rhombohedral LaFAt₂ (R3m, no. 160), sheet, 3 layers
functional: HSE06+D3
average distance from each atom to its closest neighbor: 2.948 Å
out-of-plane distance between the outermost atoms: 21.25 Å
mean interlayer distance: 8.302 Å

β-BiFeO3 (Pnma), (100) surface, 5.5 Å film
functional: r2SCAN+rVV10
remark: not the ground state; doubtful: the result may have an error that comes from the set-up or the analysis
maximum atom-resolved spin moment: 3.859 μ_B

orthorhombic Ge₃Si (Pmmn, no. 59), neutral silicon vacancy (V_Si), 32-atom cell, Si-rich
functional: r2SCAN+rVV10
remark: doubtful: it includes the strain energy of another functional's geometry
energy of formation: 3.12 eV

monoclinic tantalum niobium carbide (Ta₇NbC₄) (Pm, no. 6)
functional: PET-OMat-S (machine-learned potential)
Hill shear modulus: 112.7 GPa
Young's modulus (Voigt–Reuss–Hill average): 292.9 GPa
maximum zone-centre phonon frequency ω_max of the modelled cell: 648.6 cm⁻¹
alloy formation enthalpy from the Pnma parent compounds Nb₂C and Ta₂C: 2.617 meV/atom
VRH Poisson's ratio: 0.299
polycrystalline longitudinal sound velocity: 5.312 km s⁻¹

tetragonal LaIrAl₆ intermetallic (P4/mmm, no. 123), substitutional yttrium impurity at the lanthanum site (Y_La), 1 in 4
functional: mBEEF
density of states N(E) averaged over approximately E_F ± 0.4 eV: 0.298 states/eV per atom

monoclinic magnesium scandium bromide (MgSc₂Br₆) (C2/m, no. 12), sheet, 1 layer
functional: N12
remark: doubtful: it includes the strain energy of another functional's geometry
heat of formation: -1.45 eV per atom

orthorhombic MgSiO₃ perovskite, substitutional tellurium impurity at the magnesium site (Te_Mg), 1 in 8
functional: vdW-DF-cx
computed energy gap between occupied and unoccupied states: 1.832 eV

tetragonal MgSc₄Al₅ intermetallic (P4/mmm, no. 123), (110) surface plane, 8.9 Å film
functional: r2SCAN
WF: 3.67 eV

rhombohedral Pd₂AgCuIn intermetallic (R3m, no. 160), substitutional bismuth impurity at the silver site (Bi_Ag), 1 in 7
functional: PBEsol
density of states N(E) averaged over approximately E_F ± 0.4 eV: 0.502 states/eV per atom

trigonal strontium silver copper antimonide (SrAgCu₂Sb₂) (P3̄m1, no. 164), (101̄0) surface plane, 7.6 Å film
functional: HSE06
WF: 4.84 eV

tetragonal Sn₃GeSi₂ (I4̄m2, no. 119), neutral tin vacancy (V_Sn) (next to 2 Ge and 2 Si), 30-atom cell, from the pure elements
functional: HSE06
remark: doubtful: it includes the strain energy of another functional's geometry
energy of formation: 3.85 eV

monoclinic ZrNi₁₂ intermetallic (C2/m, no. 12), substitutional copper impurity at the nickel site (Cu_Ni) (12-fold site), 1 in 24
functional: PBEsol
remark: doubtful: it relaxed to a cell whose proportions differ from the given one's by over 8%
density of states N(E) averaged over approximately E_F ± 0.4 eV: 1.506 states/eV per atom
spin polarization near the Fermi level: -37.22 %
net spin magnetisation per cell: 8.07 μ_B
maximum atom-resolved spin moment: 0.456 μ_B

VCuZn6 (P4/mmm), neutral V-on-Zn antisite (next to 2 Cu, 2 V and 8 Zn), 32-atom cell, from the pure elements
functional: PBEsol
energy of formation: 0.27 eV

tetragonal iron cobalt silicide (Fe₆CoSi) (P4/mmm, no. 123), neutral silicon vacancy (V_Si), 32-atom cell, from the pure elements
functional: r2SCAN
energy of formation: 2.74 eV

rhombohedral tin zirconium oxide (SnZrO₃) (R3̄, no. 148), neutral oxygen vacancy (V_O), 40-atom cell, from the pure elements
functional: optB88-vdW
remark: doubtful: it includes the strain energy of another functional's geometry
energy of formation: 5.68 eV

orthorhombic calcium platinum germanide (Ca₂Pt₂Ge) (Fdd2, no. 43), (100) surface plane, 7.3 Å film
functional: r2SCAN+SOC
WF: 3.56 eV